Simulation summary

LDA run on Be1 S2 Zn1 (Pmn21) finished: energy of formation = -1.04 eV/atom
r2SCAN run on C3 V4 (C2/m) finished: energy of formation = -0.59 eV/atom
HSE06 run on keutschite (AgCu2AsS4) finished: energy of formation = -0.27 eV/atom
rVV10 run on orthorhombic bismuth trisulfide finished: energy of formation = -0.51 eV/atom; vs observed: formation enthalpy -143.2 kJ/mol
PBEsol run on Ag4 Ga4 Sc1 Zr3 (C2/m) finished: energy of formation = -0.40 eV/atom
PBEsol run on In4 N3 Sb1 (Pmm2) finished: energy of formation = 0.17 eV/atom
r2SCAN run on Ge4 S2 Se3 Sn1 (R3m) (remark: doubtful: it relaxed to a cell whose proportions differ from the given one's by over 8%) finished: energy of formation = -0.22 eV/atom
HSE06 run on Al3 Nb2 Ru1 (P63/mmc) (remark: doubtful: it includes the strain energy of another functional's geometry) finished: energy of formation = -0.57 eV/atom
HSE06 run on Au1 Ga1 Li1 Y1 (F-43m) finished: energy of formation = -0.59 eV/atom
vdW-DF2 run on Hg1 Mg2 S2 Te2 Zn1 (Fmm2) finished: energy of formation = -0.84 eV/atom
rev-vdW-DF2 run on Pb3CdSn2Se6 (Amm2) (remark: doubtful: it includes the strain energy of another functional's geometry) finished: energy of formation = -0.51 eV/atom
optB88-vdW run on H6 Ir1 Pb1 Rb1 (P3m1) finished: energy of formation = -0.26 eV/atom
RPA@r2SCAN run on Ge1 O1 Sc3 (Pm-3m) finished: energy of formation = -1.53 eV/atom
r2SCAN+SOC run on Ag5 Pt1 (Pmmm) (remark: doubtful: it includes the strain energy of another functional's geometry) finished: energy of formation = 0.00 eV/atom
LDA run on WMoC2 (Pmm2) finished: energy of formation = -0.23 eV/atom
LDA run on Co3MoN4 (Pmn21) (remark: doubtful: it includes the strain energy of another functional's geometry) finished: energy of formation = -0.34 eV/atom
LDA run on As2 Ti1 Zr1 (P-3m1) finished: energy of formation = -0.95 eV/atom
rVV10 run on S2 Se4 Sn1 Zr2 (C2) finished: energy of formation = -1.03 eV/atom
PBEsol run on In1 Sb1 Te3 (P21/m) finished: energy of formation = -0.15 eV/atom
LDA run on As2 Cd1 Mg1 P2 Sn2 (P1) finished: energy of formation = -0.19 eV/atom
r2SCAN run on Co1 Ir2 Si6 (P-3m1) finished: energy of formation = -0.47 eV/atom
WC run on Hg1 K1 Na1 Te2 (I-4m2) finished: energy of formation = -0.74 eV/atom
PBEsol run on Ti8NbVCo2 (I4/mmm) finished: energy of formation = -0.08 eV/atom
PBEsol run on Hf2 Ti1 V1 (F-43m) finished: energy of formation = 0.23 eV/atom
LDA run on LaLuO3 (P-6m2) (remark: doubtful: it includes the strain energy of another functional's geometry) finished: energy of formation = -3.50 eV/atom
MACE-MPA-0 (machine-learned potential) run on SrCaGaSbO6 (I-4) finished: energy of formation = -2.37 eV/atom
r2SCAN run on Ag1 O1 Se1 Y1 (R-3m) finished: energy of formation = -2.11 eV/atom
LDA run on Mo1 Se2 Te6 W3 (P3m1) (remark: doubtful: it includes the strain energy of another functional's geometry) finished: energy of formation = -0.25 eV/atom
WC run on SnPb3Te4 (Pm-3m) finished: energy of formation = -0.38 eV/atom
r2SCAN run on Ba2 F2 Ge1 Te2 (P-4m2) finished: energy of formation = -2.34 eV/atom
r2SCAN+D4 run on Se2Cl (C2/m) (remark: doubtful: it includes the strain energy of another functional's geometry) finished: energy of formation = -0.16 eV/atom
HSE06 run on Ir1 Ru1 Sc1 Zr1 (F-43m) finished: energy of formation = -1.07 eV/atom